crystal & functional & remark & electron injection barrier [eV] & hole injection barrier [eV] \\
\hline
Cmce LaOS(110) contacted by Fm-3m rhodium(111) & r2SCAN+rVV10 with HSE06 band edges & this method failed a lab check: a barrier's change between two metals on one substrate & 2.51 & 0.00593 \\
Fm-3m TiN(100) on F-43m LiZnP(110) & r2SCAN+rVV10 with HSE06 band edges & this method failed a lab check: a barrier's change between two metals on one substrate & 0.737 & 1.12 \\